Computed values

[r2SCAN] Cs2BeGeO4 (F-43m, No. 216): magnetic moment per atom = 0.00 Bohr magnetons per atom
[r2SCAN] RhOF (Pna2_1, No. 33): shear modulus of elasticity = 62.6 GPa, Young's modulus E = 168 GPa
[PBE] lutetium nickel boride (LuNiB4) (Cmmm, No. 65): V/N = 9.3 Å^3/atom
[VASP (PBE, half hole)] H3CO–Si–Si(O)–H dimers at +1.5% strain: Si 2p CLS (left atom) = 0.61 eV, Si 2p CLS (right atom) = 0.42 eV